Calculated properties

Task: estimate the r²SCAN result for Li2Cd2O3 (space group R-3m).
Answer: formation energy -1.6 eV/atom

In experiments on Ca3N2 (Ia-3), the formation enthalpy is -429.3 kJ/mol.
Q: What does r2SCAN+rVV10 give for β-Ca3N2?
A: The formation energy is -1.0 eV/atom.

Task: estimate the r2SCAN+rVV10 result for BaSI (space group C2/m).
Answer: formation energy -1.9 eV/atom

Task: estimate the r²SCAN result for Cr3CAs (space group Cmcm).
Answer: formation energy -0.1 eV/atom

Task: estimate the r²SCAN result for Ti4N (space group C2/m).
Answer: formation energy -0.9 eV/atom

Task: estimate the r²SCAN result for RhSn (space group Pnma).
Answer: formation energy -0.5 eV/atom

Task: estimate the HSE result for In2V2O7 (space group Fd-3m).
Answer: formation energy -2.1 eV/atom

Task: estimate the r²SCAN result for Ba2SeO5 (space group Pnma).
Answer: formation energy -2.1 eV/atom

Task: estimate the r²SCAN result for Mn2RuSi (space group F-43m).
Answer: formation energy -0.4 eV/atom

Task: estimate the r²SCAN result for La3Al2Ge2 (space group Immm).
Answer: formation energy -0.8 eV/atom

Task: estimate the r2SCAN+U result for Ba2CuF6 (space group Cmce).
Answer: formation energy -3.5 eV/atom

Experimentally, SrSiO3 (C2/c) has a formation enthalpy of -3.388 eV/atom.
Task: estimate the HSE result for α-SrSiO3 (space group C2/c).
Answer: formation energy -3.1 eV/atom

Task: estimate the r2SCAN+rVV10 result for CrWTe4 (space group P-6m2).
Answer: formation energy -0.1 eV/atom

Task: estimate the r²SCAN result for Ti3CSb (space group Cmcm).
Answer: formation energy -0.8 eV/atom

Task: estimate the r²SCAN result for Ce3Al4Si6 (space group P-3m1).
Answer: formation energy -0.5 eV/atom

Q: What does r²SCAN give for Na4(O2)3 (space group R3c) (NM calculation)?
A: The formation energy is -0.9 eV/atom.